- zircon-type hafnium silicate, pair made of a substitutional P impurity at the Si site and a substitutional La impurity at the Hf site, charge -1, spin 1/2, about C1 symmetry, nucleus: Si with 4 O at 1.62 to 1.63 Å, 3.29 Å from the atom with the most spin: hybrid DFT (HSE06) (remark: this charge is never the stable one) Voronoi spin population of the atom 0.009 electrons, d-orbital spin population in the atom's PAW sphere 0.001 electrons
- atomic N adsorbed on Pt(111), with a quarter layer of O in fcc hollows (2×2), 0.94 adsorbates per nm²: r2SCAN+rVV10 (remark: the program warned about an electronic state; a lower site may have been missed; at best metastable, as a reacted form is lower in r2SCAN+rVV10; a bond of the surface opens) d_min(N_ads-Pt_surf) 2.04 Å, d_min(N_ads-O_surf) 1.24 Å